Calculated properties

Within r2SCAN meta-GGA, Sc3SiC3 in Cmcm is found to have a Fermi-level density of states of 0.25 per eV per atom.
rhombohedral Mn4TiS8 in R-3m was studied in r2SCAN meta-GGA, where its Fermi-level density of states equals 0.40 per eV per atom.
Within r2SCAN+rVV10, monoclinic RbHg2F8 in C2/m is found to have a Fermi-level density of states of 0.77 per eV per atom.
orthorhombic NaCrAsO in Pmma was studied in r2SCAN meta-GGA, where its Fermi-level density of states equals 0.32 per eV per atom.
Li3Pt2Ge2 in R-3m was studied in r2SCAN meta-GGA, where its Fermi-level density of states equals 0.30 per eV per atom.
monoclinic Pd2Au6Bi in C2/m was studied in r2SCAN meta-GGA, where its Fermi-level density of states equals 0.32 per eV per atom.
Within r2SCAN meta-GGA, orthorhombic TaNi2P in Pnma is found to have a Fermi-level density of states of 0.19 per eV per atom.
Within r2SCAN meta-GGA, monoclinic Ca5Pd2 in C2/c is found to have a Fermi-level density of states of 0.57 per eV per atom.
Within r2SCAN meta-GGA, tetragonal YNi2Al5 in I4/mmm is found to have a Fermi-level density of states of 0.35 per eV per atom.
tetragonal ZrPd9Bi2 in P4/mmm was studied in r2SCAN meta-GGA, where its Fermi-level density of states equals 0.63 per eV per atom.
tetragonal MnTiN2 in I4_1/amd was studied in r2SCAN meta-GGA, where its Fermi-level density of states equals 0.30 per eV per atom.
Within r2SCAN meta-GGA, Ti3ZnC in C2/m is found to have a Fermi-level density of states of 0.52 per eV per atom.
Within r2SCAN meta-GGA, tetragonal MoPd9Zn2 in P4/mmm is found to have a Fermi-level density of states of 0.67 per eV per atom.
Within r2SCAN meta-GGA, tetragonal Hf2GaSb3 in P-4m2 is found to have a Fermi-level density of states of 0.34 per eV per atom.
orthorhombic Y7In3N2 in Cmmm was studied in r2SCAN meta-GGA, where its Fermi-level density of states equals 0.39 per eV per atom.
trigonal SrMgAg2Al2 in P-3m1 was studied in r2SCAN meta-GGA, where its Fermi-level density of states equals 0.37 per eV per atom.